{"compound": "InGa2NAsP", "space_group": "No. 6", "method": "r2SCAN meta-GGA", "remark": "doubtful: the result may have an error that comes from the set-up or the analysis", "mean first-shell distance at the Ga site [Å]": 2.284}